Computed values

Compound  Symmetry  System  Theory  Remark  Result
Cs₅Nb₂S₄Cl₉  #71  substitutional selenium impurity at the chlorine site, Wyckoff position 8l (0, 0.25, 0.13), growth limit with the lowest defect formation energy  r2SCAN+rVV10 with HSE06 band edges  further charges may be stable  formation energy at the VBM for charge state 0 0.90 eV; formation energy at the VBM for charge state -1 2.40 eV
barium europium rhenium oxide Ba₂EuReO₆  #225  -  r2SCAN meta-GGA  -  Fermi-level DOS including spin-orbit effects 0.54 per eV per atom
hafnium nickel antimonide Hf₃Ni₄Sb₄  #121  (101) surface, terminated by a half layer of Sb over Ni  r2SCAN meta-GGA  -  surface energy σ 1.6 J m⁻²
MgSb₄Te₇(0001) slab  #164  terminated by Te over Sb, Te and Sb, from the bulk band edges  HSE06 hybrid DFT  -  EA 4.2 eV
barium yttrium sulfide BaY₂S₄  #62  neutral yttrium vacancy, Wyckoff position 4c at (0.07, 0.25, 0.39), Y-rich limit  r2SCAN+rVV10  -  energy of formation with atoms fixed at their unrelaxed positions 11.03 eV
lanthanum nickel gallium phosphide La₂Ni₄GaP₃  #115  (100) surface, terminated by LaNi₂P₂ over LaNi₂GaP and, on the other side, terminated by LaNi₂GaP over LaNi₂P₂  r2SCAN meta-GGA  -  mean specific surface energy 1.23 J m⁻²; mean tensile surface stress τ (in-plane average) 2.7 N/m
MgCd2Se2S  Cmc21  (110) surface, ending in MgCdSeS over CdSe, from the bulk band edges  HSE06 hybrid DFT  -  ionization potential 6.5 eV
bismuth gallium aluminum oxide BiGaAl₂O₆  #15  (110) surface, terminated by O over Bi  r2SCAN meta-GGA  -  Δz of surface O (positive away from the slab center) -0.07 Å